DFT results

We ran GGA-PBEsol on monoclinic PbGe2SiO8 (space group P2) and found that its formation energy is -1.64 eV/atom.
When Li2InFeO4 (space group I-4m2) (+3.6% shear strain between [100] and [001]) is calculated with LDA, the net spin moment is 0.33 μB/atom.
When orthorhombic LaMnSi2 (space group Cmcm) ((100) biaxial strain, ε∥ = -3%, ε⊥ = 0) is calculated with SCAN, the density of states within about 0.2 eV of the Fermi energy is 0.266 states/eV per atom, the spin polarization P close to the Fermi level is -16.72 % and the largest local spin magnetic moment μ_spin is 2.126 μ_B. Experimentally, unstrained LaMnSi2 (TbFeSi2 type, Cmcm) has an ordered moment of 2.07 μB (for Mn, neutron diffraction).
When Ge2SiN4 (space group I-42d) (-2% biaxial strain in the (001) plane) is calculated with GGA-PBE, the strain energy per atom is 7.749 meV per atom and the mean biaxial stress (tension positive) is -5.395 GPa.